Simulation summary

| Formula | Space group | System | Theory | Result |
|---|---|---|---|---|
| HfPd2Hg | P4/nmm | - | r²SCAN+rVV10 | magnetic moment 0.0 μB per atom |
| LuHO | F-43m | (110) surface | DFT (r2SCAN) | surface energy 1.2 J/m² |